Calculated properties

Crystal; System; Theory; Remark; Result
hydroxylated α-cristobalite SiO₂(101) (single silanols, 4.9 OH/nm²); "reaction O-H* + O-SiH3* → (O)2SiH2* + H2 (later ligand exchange; following O-H* + SiH3(NiPr2) → O-SiH3* + HNiPr2; the grafted Si is bonded to one O of the surface), A_cell = 1.63 nm²"; HSE06-D3(BJ)//r2SCAN+rVV10 with a CCSD(T) cluster correction; r2SCAN+rVV10 missed its lab check on barriers; "activation barrier 1.89 eV; reverse barrier (from the adsorbed products) 2.62 eV"
(2×1)-reconstructed Ge(100) surface with each dimer atom capped by a single Br; "etch step (*Ge)GeBr3 + HCl(g) → *GeH + GeBr3Cl(g) (HCl breaking the last Ge-Ge back bond; once the site has reacted with 2 Br2), A_cell = 1.28 nm²"; HSE06-D3(BJ)//r2SCAN+rVV10 with a ωB97M-V cluster correction; "r2SCAN+rVV10 missed its lab check on barriers; a barrierless path may exist; a higher saddle may lie on the way; includes the strain of a crowded layer; other bonds change too; the saddle covers only a later part of the step"; "activation barrier (from the start of the path) 1.19 eV; transition-state energy (relative to the separated reactants) 0.15 eV"
monoclinic HfO₂(001) bearing 7.6 bridging OH per nm² (hydroxylated); "reaction O-H* + O-Zr(NMe2)3* → (O)2Zr(NMe2)2* + HNMe2 (later ligand exchange; following O-H* + Zr(NMe2)4 → O-Zr(NMe2)3* + HNMe2; the grafted Zr is bonded to two O and one OH of the surface), A_cell = 1.06 nm²"; r2SCAN+rVV10; this method missed its lab check on barriers; "activation barrier 0.48 eV; reverse barrier (from the adsorbed products) 1.20 eV; overall barrier (largest rise from any state to a later one, desorption included) 1.26 eV"
hydroxylated (111) surface of bixbyite-type In₂O₃, bearing 3.4 bridging OH groups per square nanometre; reaction O-H* + SnCl4 → O-SnCl3* + HCl (first ligand exchange), in-plane supercell area 1.78 nm²; ωB97M-V//r2SCAN+rVV10; "r2SCAN+rVV10 missed its lab check on barriers; a lower path may exist"; "activation barrier (from the adsorbed state) 1.43 eV; transition-state energy (relative to the separated reactants) -0.50 eV; reverse barrier (from the adsorbed products) 0.29 eV; overall barrier (largest rise from any state to a later one, desorption included) 1.51 eV"